Calculated properties

Within RPBE//rev-vdW-DF2, the reaction Ru(cymene)(chd)(g) + 16 HCOOH(g) → Ru(s) + 32 CO(g) + 27 H2(g) (chd: 1,3-cyclohexadiene, cymene: p-cymene) (remark: this method missed its lab check, putting depositions too far uphill) is found to have an electronic reaction energy of 34.47 eV, a reaction free energy with each gas at 1 bar (200 °C) of -0.51 eV, a reaction free energy with each gas at 1 bar (300 °C) of -6.33 eV and a reaction free energy with each gas at 1 bar (400 °C) of -12.19 eV.

Within r2SCAN+rVV10//rev-vdW-DF2, the reaction 3 MoO2Br2(g) → Mo(s) + 2 MoOBr3(g) + 2 O2(g) (remark: this method missed its lab check, putting depositions too far uphill) is found to have an electronic reaction energy of 9.80 eV, a reaction free energy with each gas at 1 bar (200 °C) of 8.89 eV, a reaction free energy with each gas at 1 bar (300 °C) of 8.70 eV and a reaction free energy with each gas at 1 bar (400 °C) of 8.52 eV.